Calculated properties

| Compound | Symmetry | Functional | Remark | Result |
|---|---|---|---|---|
| Ba-Mg-Bi compound Ba2MgBi2 | Ibam | DFT (LDA) | - | hole conductivity effective mass (directional harmonic mean) 0.342 m_0 |
| Ga2Al2In2Te5Se | Cm | rev-vdW-DF2 | - | hole conductivity effective mass (directional harmonic mean) 0.303 m_0; ΔH_mix relative to In2Ga4Te5Se (Cm) and In2Al4Te5Se (Cm) 1.802 meV atom⁻¹ |
| K2Au2ZrS4 (potassium gold zirconium sulfide) | C222 | DFT-PBEsol | doubtful | hole conductivity effective mass (directional harmonic mean) 0.712 m_0 |
| Pd2Ca2TeSeO12 | C2 | DFT (r2SCAN) | doubtful | hole conductivity effective mass (directional harmonic mean) 4.641 m_0 |
| K2AgAuC4 (potassium silver gold carbide) | Pmmm | DFT-PBEsol | doubtful | hole conductivity effective mass (directional harmonic mean) 0.647 m_0 |
| LiGaS2 | I-42d | hybrid DFT (HSE06) | - | hole conductivity effective mass (directional harmonic mean) 0.603 m_0 |
| Cu2AgLi3P2S8 | C2 | DFT-PBEsol | doubtful | hole conductivity effective mass (directional harmonic mean) 0.866 m_0 |
| ordered Bi2S0.5Te2Se0.5 | Cm | r2SCAN+D3(BJ) | - | hole conductivity effective mass (directional harmonic mean) 0.209 m_0; ΔH_mix relative to Bi4STe5 (Cm) and Bi4SSe5 (Cm) -7.276 meV atom⁻¹ |
| Ca3SeTe2 | P-3m1 | DFT (r2SCAN) | - | hole conductivity effective mass (directional harmonic mean) 0.385 m_0 |
| LiCuAl2Se4 (lithium copper aluminum selenide) | I-42m | hybrid DFT (HSE06) | doubtful | hole conductivity effective mass (directional harmonic mean) 0.625 m_0 |
| Ca2SrBaSb2O | Imm2 | DFT (r2SCAN) | - | hole conductivity effective mass (directional harmonic mean) 0.285 m_0; modulus of rigidity (Hill average) 24.94 GPa; polycrystalline Young's modulus (Hill) 61.41 GPa; ΔH_mix relative to BaSr3Sb2O (I4mm) and BaCa3Sb2O (I4mm) 34.94 meV atom⁻¹; νH 0.231; vL (polycrystal) 3.995 km/s |
| ordered In0.5Ga0.5S | P21/m | DFT (r2SCAN) | - | hole conductivity effective mass (directional harmonic mean) 0.753 m_0 |
| LaScTa2O8 | P2 | BLYP | doubtful | hole conductivity effective mass (directional harmonic mean) 3.617 m_0 |
| ordered In0.5Ga0.5S0.75Se0.25 | Cm | r2SCAN+D3(BJ) | - | hole conductivity effective mass (directional harmonic mean) 0.374 m_0 |
| Ba2In2O5 (barium indium oxide) | C2/m | DFT (r2SCAN) | doubtful | hole conductivity effective mass (directional harmonic mean) 1.501 m_0 |
| ZrSnS4 (zirconium tin sulfide) | Pmc21 | HLE17 | - | hole conductivity effective mass (directional harmonic mean) 1.162 m_0 |